Compound & Case & Method & Remark & Log10 of the net rate per site in s⁻¹, ignoring competing reactions (150 °C) & Log10 of the net rate per site in s⁻¹, ignoring competing reactions (250 °C) & Log10 of the net rate per site in s⁻¹, ignoring competing reactions (350 °C) & Log10 of the net rate per site in s⁻¹, ignoring competing reactions (450 °C) \\
\hline
amorphous Al2O3 with 7.2 OH per nm² & reaction O-H* + APTES → O-Si(OEt)2(C3H8N)* + EtOH (APTES = (3-aminopropyl)triethoxysilane), 1.11 nm² cell, gas at 10 Pa & transition-state theory on r2SCAN+rVV10 & this method missed its lab check on sticking probabilities; crowded by its periodic images; one patch of a glass that a learned potential made; the slab has a lower form & -1.8 & 0.8 & 2.5 & 1.9 \\